The neutral vanadium vacancy in tetragonal ScVSi₂S₂ in P4mm (24-atom cell, from the pure elements) was studied in PBEsol (remark: doubtful: it includes the strain energy of another functional's geometry), where its formation energy equals 2.18 eV.
Within MACE-MPA-0 (machine-learned potential), the neutral germanium vacancy (site 3 of 7) in rhombohedral Ge₇Si in R3m (32-atom cell, Ge-rich) is found to have a formation energy of 1.75 eV.